Simulation summary

AuMn in Pm-3m, +1% [001] uniaxial strain, lateral dimensions fixed by vdW-DF → calculated band gap 0.00 eV; vs measured: unstrained AuMn (phase not stated): band gap = 0 eV (metallic, no gap)
Bi4Pt4Y3La in Cm, +2.4% (001) biaxial strain, out-of-plane dimension fixed by PBEsol → energy relative to the unstrained cell 18.47 meV/atom, mean in-plane stress, positive in tension 4.668 GPa
ordered Si0.3Ge0.7 in Cm by optB88-vdW → hole mass (harmonic mean over directions) 0.061 m_e
GaB3N2P2 in Imm2, +1.6% biaxial strain in the (010) plane by MACE-MPA-0+D3(BJ) (machine-learned potential) → volume 14.3 Å³ per atom
ZrO2 in P42/nmc, +2% biaxial strain in the (001) plane, other dimensions held by GW (G₀W₀@PBE) → calculated smallest direct gap 5.236 eV; vs measured: ZrO2 (tetragonal, P42/nmc): smallest direct gap = 5.87 eV (film, nanostructure, 5 nm layers in Al2O3 nanolaminate, Al2O3 absorption subtracted, optical transmission and reflection)
TiZrGeSi3 in C2, +2% (001) biaxial strain by AM05 → density of states within about 0.2 eV of the Fermi level 0.345 states/eV per atom
MoW4V3Zr2 in Cmm2, uniaxial strain ε = +1% along [010] by r²SCAN → density of states within about 0.2 eV of the Fermi level 0.921 states/eV per atom, energy relative to the unstrained cell 0.977 meV/atom, uniaxial stress, positive in tension 2.081 GPa
Al2RhCu in P4/mmm by PET-OMat-S (machine-learned potential) → formation energy -0.64 eV per atom
ordered Hf0.25Ti0.75O2 in Cm by GFN1-xTB (tight binding) → volume 11.2 Å³ per atom
NiPtSi in F-43m by PBEsol (remark: without LO-TO splitting) → highest zone-center phonon 374 cm⁻¹
Ti2NbVSi4 in Pmmm by PBE → density of states within about 0.2 eV of the Fermi level 0.593 states/eV per atom
CoRhFe2 in Cmmm, +1.5% (100) biaxial strain by r2SCAN+rVV10 → magnetic moment 2.23 μB per atom
BiSbSTe2 in R3m by r2SCAN+rVV10 → calculated band gap 0.42 eV
PbAl2ZrO6 in I-42m by PBEsol → volume 10.3 Å³ per atom
PbTe in P63/mmc, -1.5% (0001) biaxial strain by PBE → energy relative to the unstrained cell 2.645 meV/atom, mean in-plane stress, positive in tension -0.785 GPa
NiPdFe2 in P3m1 by EAM (force field) (remark: without LO-TO splitting) → highest zone-center phonon 265 cm⁻¹
InGaAl2N4 in P-6m2 by r²SCAN → volume 11.6 Å³ per atom
Al2Ga3InN6 in Cm by PET-OMat-S (machine-learned potential) → formation energy -0.70 eV per atom
ordered W0.5Mo0.5 in R3, -3.6% (10-10) biaxial strain by MACE-MPA-0 (machine-learned potential) → energy relative to the unstrained cell 38.27 meV/atom, mean in-plane stress, positive in tension -12.17 GPa
Pb3Ni8Sr3 in Pnnm by PBE → lattice constant a 10.54 Å, lattice constant b 12.62 Å, lattice constant c 4.196 Å
ordered Sn0.5Ge2.5Pb2 in I-4 by PBEsol → density of states within about 0.2 eV of the Fermi level 0.137 states/eV per atom
MoW2 in P-3m1, +1.5% (0001) biaxial strain by PBEsol → density of states within about 0.2 eV of the Fermi level 0.507 states/eV per atom, mean Fermi velocity 7.615 10⁵ m/s, energy relative to the unstrained cell 11.37 meV/atom, mean in-plane stress, positive in tension 7.827 GPa
Co4NbTi in F-43m by MACE-MPA-0 (machine-learned potential) → volume 12.7 Å³ per atom
SnCl4 in P2/c, +2.4% (001) biaxial strain, out-of-plane dimension fixed by HSE06@PBE → calculated smallest direct gap 3.791 eV